Crystal & System & Theory & Remark & Result \\
\hline
breaking of the Ge-Si bond in a cluster model of SiGe, Ge(SiH3)(OH)2-SiH3, on reaction with OH⁻ in the aqueous phase & without additional explicit water molecules, etchant 1 mol L⁻¹, associative route & ωB97M-V/C-PCM//B3LYP-D4 & this method missed its lab check; with so few waters the barrier may be far off; ωB97M-V's barriers for Ge and SiGe are far above those from measured etch rates & largest free energy barrier at 25 °C measured from the reactants or any preceding minimum 43.3 kJ mol⁻¹; log₁₀(k_TST/s⁻¹) per bond (25 °C, [etchant] = 1 M) 5.2 \\
reaction SiH2I2* → SiH2I* + I* on Si-terminated PtSi(011) (axes b < a < c) precovered with 6.3 I per nm² & 1.58 nm² of surface per periodic cell & optB88-vdW//rev-vdW-DF2 & the same calculation in rev-vdW-DF2 missed its lab check on clean surfaces' barriers; the surface itself rearranges; the barrier may be too high, as the path starts above the reactants' lowest state; the layer rearranges into a higher form than its reference, and a lower one may exist & activation energy from the adsorbed reactant 1.73 eV; E_a of the reverse step, with the products adsorbed apart as the reference 0.75 eV \\